Compound & System & Theory & Remark & log10 of an upper bound on the high-pressure rate constant in s⁻¹ at 200 °C & log10 of an upper bound on the high-pressure rate constant in s⁻¹ at 300 °C & log10 of an upper bound on the high-pressure rate constant in s⁻¹ at 400 °C \\
\hline
gas-phase reaction Cu(MeCp)2 → Cu(MeCp) + MeCp & - & a collision-limit estimate on r2SCAN-D4//PBE0-D3(BJ) & not checked against measurements & -8.4 & -3.5 & -0.1 \\
gas-phase reaction Ru(iPrCp)2 → Ru(iPrCp) + iPrCp & - & a collision-limit estimate on PBE0-D3(BJ) & not checked against measurements & -40.7 & -29.5 & -21.7 \\
the gas-phase reaction Y(SMe)3 → Y(SMe)2 + SMe & - & a collision-limit estimate on r2SCAN-D4//PBE0-D3(BJ) & not checked against measurements & -21.3 & -14.2 & -9.2 \\
gas-phase reaction Ag(hfac)(PEt3) → Ag(hfac) + PEt3 & hfac: hexafluoroacetylacetonato & a collision-limit estimate on ωB97M-V//PBE0-D3(BJ) & not checked against measurements & -0.4 & 3.0 & 5.4 \\
the gas-phase reaction Fe(CO)4(PEt3) → Fe(CO)3(PEt3) + CO & - & a collision-limit estimate on ωB97M-V//PBE0-D3(BJ) & not checked against measurements; the functionals disagree widely; a ground state's spin is unsure & 3.3 & 6.2 & 8.2 \\
gas-phase reaction [ZnH(NEtMe)]2 → 2 ZnH(NEtMe) & - & a collision-limit estimate on PBE0-D3(BJ) & not checked against measurements & 4.8 & 7.4 & 9.2 \\
the gas-phase reaction [Pb(OiPr)2]2 → 2 Pb(OiPr)2 & - & a collision-limit estimate on ωB97M-V//PBE0-D3(BJ) & not checked against measurements & 0.8 & 4.4 & 6.9 \\
gas-phase reaction Si(CH2SiMe3)Cl3 → SiCl3 + CH2SiMe3 & - & a collision-limit estimate on ωB97M-V//PBE0-D3(BJ) & not checked against measurements & -24.2 & -16.3 & -10.9 \\
gas-phase reaction Cu(acac)(C2Me2) → Cu(acac) + butyne & C2Me2: 2-butyne, acac: acetylacetonato, butyne: 2-butyne & a collision-limit estimate on CCSD(T)//PBE0-D3(BJ) & not checked against measurements & 0.4 & 3.6 & 5.8 \\
gas-phase reaction SnCl3(OMe) → SnCl3 + OMe & - & a collision-limit estimate on ωB97M(2)//PBE0-D3(BJ) & not checked against measurements & -15.5 & -9.6 & -5.4 \\
gas-phase reaction Rh(EtCp)(chd) → Rh(EtCp) + chd & chd: 1,3-cyclohexadiene & a collision-limit estimate on r2SCAN-D4//PBE0-D3(BJ) & not checked against measurements & -17.7 & -10.9 & -6.1 \\
gas-phase reaction [YPh3]2 → 2 YPh3 & - & a collision-limit estimate on ωB97M(2)//PBE0-D3(BJ) & not checked against measurements & -13.7 & -7.6 & -3.2 \\
gas-phase reaction SnCl2(thf) → SnCl2 + THF & thf: tetrahydrofuran & a collision-limit estimate on ωB97M(2)//PBE0-D3(BJ) & not checked against measurements & 8.9 & 10.6 & 11.7 \\
gas-phase reaction ZrH(OMe)3 → ZrH(OMe)2 + OMe & - & a collision-limit estimate on ωB97M(2)//PBE0-D3(BJ) & not checked against measurements & -35.8 & -26.1 & -19.3 \\
the gas-phase reaction BCl3(NMe3) → BCl3 + NMe3 & - & a collision-limit estimate on ωB97M(2)//PBE0-D3(BJ) & not checked against measurements & 4.4 & 6.9 & 8.7 \\
gas-phase reaction Ge(SMe)4 → Ge(SMe)3 + SMe & - & a collision-limit estimate on ωB97M(2)//PBE0-D3(BJ) & not checked against measurements & -14.3 & -8.3 & -4.1 \\